Task: estimate the RPBE result for Mn diffusion along the Σ9 (114)[1-10] STGB in fcc Cu (remark: the same calculation in r2SCAN missed its lab check).
Answer: Mn–V pair migration energy along [1-10] (Cu sites) 0.64 eV and Mn–V pair migration energy along [22-1] (Cu sites) 0.83 eV